Computed values

In experiments on Rb2SnCl6 (Fm-3m), the refractive index is 1.658 (at 589 nm).
Task: estimate the GGA-PBE result for vacancy-ordered double perovskite Rb2SnCl6 (Fm-3m).
Answer: mean clamped-ion dielectric constant 2.722, static refractive index n(0) averaged over directions 1.650 and birefringence Δn (ne − no) 0.000

Task: estimate the GGA-PBEsol result for trigonal Al2GaP3 (P3m1).
Answer: mean clamped-ion dielectric constant 8.995

Q: What does GGA-PBEsol give for K2MgO2 (Immm) (on the lattice of K2PdO2) (remark: doubtful)?
A: The mean clamped-ion dielectric constant is 3.698 and the static refractive index n(0) averaged over directions is 1.923.

Q: What does PBE+D3 give for KCaCO3F (P-6m2)?
A: The mean clamped-ion dielectric constant is 2.435, the static refractive index n(0) averaged over directions is 1.560 and the birefringence Δn (ne − no) is -0.129.

Q: What does LDA give for cubic CaLiF3 (Pm-3m)?
A: The mean clamped-ion dielectric constant is 2.526, the static refractive index n(0) averaged over directions is 1.589 and the birefringence Δn (ne − no) is 0.000.

When KBr (Fm-3m) at ambient pressure is measured, the electronic permittivity is 2.3 (square of refractive index) and the refractive index is 1.537 (extrapolated to infinite wavelength).
Task: estimate the LDA result for KBr (Pm-3m) (at 2 GPa).
Answer: mean clamped-ion dielectric constant 3.245, static refractive index n(0) averaged over directions 1.802 and birefringence Δn (ne − no) 0.000

Q: What does GGA-PBE give for CsTlI2 (P4/mmm)?
A: The mean clamped-ion dielectric constant is 4.452 and the static refractive index n(0) averaged over directions is 2.110.

Task: estimate the GGA-PBEsol result for tetragonal TaScBa2O6 (P4/mmm) (uniaxially strained by +1% along [100]) (remark: doubtful).
Answer: mean clamped-ion dielectric constant 5.165 and static refractive index n(0) averaged over directions 2.273